[MS-PBEl] CaAsSe3 (P1), Sb on the Se site (SbSe) (site 4 of 6), on 1 of 18 sublattice sites (remark: doubtful: it includes the strain energy of another functional's geometry): substitutional energy = 1.46 eV
[rev-vdW-DF2] alpha-As2Te3 (C2/m), Ga substituting for As (6-fold site), 1 in 12: substitutional energy = -0.32 eV
[DFT (LDA)] LiF2H (R-3m), O on the F site (OF), on 1 of 16 sublattice sites (remark: doubtful: it includes the strain energy of another functional's geometry): substitutional energy = 4.14 eV
[MS1] Ga2InAsSb2 (P3m1), Ge on the Ga site (GeGa) (site 2 of 4), on 1 of 12 sublattice sites (remark: doubtful: it includes the strain energy of another functional's geometry): substitutional energy = 0.86 eV
[DFT-r2SCAN] Y2GeO5 (C2/c), C substituting for O (site 5 of 5), 1 in 20: substitutional energy = 8.22 eV
[DFT-HSE06] delafossite ScCuO2 (R-3m), Nb substituting for Sc, 1 in 7 (remark: doubtful: it includes the strain energy of another functional's geometry): substitutional energy = 4.30 eV
[MACE-MPA-0 (machine-learned potential)] BaKSb (P63/mmc), Ca on the Ba site (CaBa), on 1 of 12 sublattice sites: substitutional energy = 0.34 eV
[DFT-PBEsol] manganese (I-43m), Ga on a lattice site (GaMn) (site 4 of 4), on 1 of 29 sublattice sites (remark: doubtful: the cells may be in different spin or electronic states, so their differences needn't come from the stated change): substitutional energy = 0.05 eV
[DFT-r2SCAN] CoPtO2 (R-3m), P on the O site (PO), on 1 of 14 sublattice sites: substitutional energy = 3.74 eV
[optB86b-vdW] Cd8S4SeTe3 (Pm), As on the S site (AsS) (site 2 of 4), on 1 of 8 sublattice sites (remark: doubtful: it includes the strain energy of another functional's geometry): substitutional energy = 1.88 eV
[DFT-PBEsol] Zr4MgN5 (I4/m), C on the N site (CN) (next to 2 Mg and 4 Zr), on 1 of 15 sublattice sites: substitutional energy = 2.53 eV
[r²SCAN+SOC] MgRh2Pt (P4/mmm), Ca substituting for Mg, 1 in 8: substitutional energy = 0.53 eV
[optB88-vdW] Sn5Ge2Si5 (Pm), Pb substituting for Sn (next to 1 Ge and 3 Sn), 1 in 10 (remark: doubtful: it includes the strain energy of another functional's geometry): substitutional energy = 0.53 eV
[DFT-PBEsol] Al3P2Sb (I-4m2), Si on the Al site (SiAl) (next to 2 P and 2 Sb), on 1 of 15 sublattice sites: substitutional energy = 1.42 eV
[SOGGA] In2AuTi (P4/mmm), Pb on the In site (PbIn), on 1 of 16 sublattice sites (remark: doubtful: it includes the strain energy of another functional's geometry): substitutional energy = 0.69 eV
[DFT-PBEsol] TaPdCu4 (F-43m), Ag substituting for Pd, 1 in 4: substitutional energy = 1.11 eV
[r²SCAN+SOC] Hf3Zr3CN3 (Cm), Bi substituting for Hf (next to 3 N), 1 in 9 (remark: doubtful: it includes the strain energy of another functional's geometry): substitutional energy = 2.41 eV
[DFT-r2SCAN] Hf3ZrBi2As2 (P3m1), Si substituting for As (next to 6 Hf), 1 in 8: substitutional energy = 0.69 eV
[SevenNet-l3i5+D3(BJ) (machine-learned potential)] InCd3ScO6 (R3m), Pb on the In site (PbIn), on 1 of 4 sublattice sites: substitutional energy = 1.55 eV
[PET-MAD-S 1.6 (machine-learned potential)] TiMoS3Te (P3m1), In substituting for Mo (next to 6 S), 1 in 6 (remark: doubtful: it includes the strain energy of another functional's geometry): substitutional energy = 3.15 eV
[AM05] ruthenium(IV) oxide (Pa-3), Ag on the Ru site (AgRu), on 1 of 8 sublattice sites: substitutional energy = 3.04 eV
[DFT (LDA)] BiCuSr (R3m), Ag on the Cu site (AgCu) (7-fold site), on 1 of 8 sublattice sites (remark: doubtful: it includes the strain energy of another functional's geometry): substitutional energy = -0.10 eV
[DFT-HSE06] In2Cs2As2O (C2/m), Te on the As site (TeAs), on 1 of 8 sublattice sites (remark: doubtful: it includes the strain energy of another functional's geometry): substitutional energy = 0.25 eV
[rSCAN] Ga4InBP6 (P1), Pb on the Ga site (PbGa) (site 1 of 4), on 1 of 8 sublattice sites (remark: doubtful: it includes the strain energy of another functional's geometry): substitutional energy = 2.16 eV
[r²SCAN+D3(BJ)] pyrochlore lanthanum zirconate, Ti on the La site (TiLa), on 1 of 8 sublattice sites (remark: doubtful: it includes the strain energy of another functional's geometry): substitutional energy = 3.16 eV
[r²SCAN+rVV10] Ni5Cr (P-62m), Mn on the Ni site (MnNi) (next to 3 Cr and 9 Ni), on 1 of 30 sublattice sites (remark: doubtful: it includes the strain energy of another functional's geometry): substitutional energy = -0.05 eV
[DFT-r2SCAN] WHfSi (Pnma), Co on the Si site (CoSi), on 1 of 8 sublattice sites: substitutional energy = 2.05 eV
[SOGGA] Al4InBAs6 (P3m1), Sn on the As site (SnAs) (site 4 of 6), on 1 of 24 sublattice sites (remark: doubtful: it includes the strain energy of another functional's geometry): substitutional energy = 1.82 eV
[DFT-r2SCAN] Ga2SeTe2 (Cm), Bi on the Te site (BiTe), on 1 of 14 sublattice sites: substitutional energy = 1.48 eV
[DFT-r2SCAN] CuAu3Ba2As4 (C222), Ag on the Au site (AgAu) (5-fold site), on 1 of 9 sublattice sites: substitutional energy = 0.33 eV
[r²SCAN+rVV10] LiNbO3-type ZnGeO3 (R3c), Si substituting for Zn, 1 in 8 (remark: doubtful: it includes the strain energy of another functional's geometry): substitutional energy = 0.05 eV
[r²SCAN+SOC] Ir3Ni5Si8 (Cm), Pd substituting for Ir (6-fold site), 1 in 6 (remark: doubtful: it includes the strain energy of another functional's geometry): substitutional energy = 0.67 eV